compound & system & theory & remark & result \\
\hline
non-crystalline Si₃N₄ functionalized with NH₂ at 4.3 groups/nm² and NH at 4.3 groups/nm² & Ti atom (bonded to 4 N, and to N of the surface) of intact adsorbed Ti(NMe2)4, 0.86 nm⁻² coverage & r2SCAN on r2SCAN+rVV10 geometries & one small patch, and a learned potential made the glass; the surface is metastable, as it has a lower form; partly dissociated, with a bond stretched by over 18%; a bond of the surface opens; less sure, as electrons probably drifted into a level that the hole pulls down & Ti Bader charge (core-hole state, incl. hole charge) 1.74 e; change in adsorbate Bader electron population from the ground state to the core-hole state (overestimates electron transfer) 0.22 \\
cyclo[CCCH(O)CHCH] adsorbed on Ir(211) & - & RPBE//rev-vdW-DF2 & the same calculation in rev-vdW-DF2 missed its lab check & formation energy E_f with respect to gaseous H₂O, CH₄ and H₂ 7.72 eV \\
amorphous oxide with a metal composition of In:Ga:Zn = 5:1:6 & In atom (bonded to 6 O; to 5 O without the defect; 2.75 Å from the defect) at interstitial H (charge -1; as a hydroxyl; nearest metals Zn at 2.4 Å, Zn at 2.5 Å, Zn at 2.5 Å, Ga at 2.7 Å and In at 2.8 Å) & HSE06 on r2SCAN geometries & such values missed their lab check, which had only other elements; a learned potential made the glass; it may ionize in a larger cell; metals trap two of the electrons, and in HSE06 such forms are almost never as stable as charge +1; includes a lasting rearrangement of the glass & ¹¹⁵In quadrupolar coupling constant C_Q -157 MHz \\
regular Si-N bond near the interface of nitrided SiO2 on 4H-SiC(11-20) & 0.8 Å into the 4H-SiC from interface 1, total charge 0, reaction: Si-N + H2 → Si-H + H-N & HISS & one path at one site in one model; not checked against measurements & initial-state energy relative to the isolated neutral site and gas-phase H₂ 0.26 eV; apparent activation energy relative to the separated neutral site and gas-phase H₂ 2.39 eV; ΔE_FS vs. neutral site + H₂(g) 1.23 eV \\